According to GGA-PBEsol, sphalerite-type Zn0.67Mg0.33O with Sr occupying 16.7% of the cation sublattice (cell and ions relaxed to zero stress, single Zn24Mg16Sr8O48 SQS cell) (remark: not checked against measurements) has an energy relative to the wurtzite phase of 32.3 meV per formula unit.
According to r2SCAN+rVV10, rock salt AlN with In on 12.5% of the cation sites and Y on 12.5% of the cation sites (stress-free, one quasi-random Al36In6Y6N48 cell) (remark: this method missed its lab check) has an energy relative to the wurtzite phase of 403.2 meV per formula unit.
According to GGA-PBEsol, layered hexagonal GaN co-doped with 8.33 cat% Ca and 8.33 cat% Sn, held flat (cell and ions relaxed to zero stress, single Ga40Ca4Sn4N48 SQS cell) (remark: not checked against measurements) has an energy relative to the wurtzite phase of 367.7 meV per formula unit.
According to HSE06 on r2SCAN+rVV10 geometries, layered hexagonal (held flat) AlN with Mg on 12.5% of the cation sites and Hf on 12.5% of the cation sites, with the dopants filling whole columns along c (σ = 0, Al36Mg6Hf6N48 supercell) (remark: not checked against measurements) has an energy relative to the wurtzite phase of 143.6 meV per formula unit.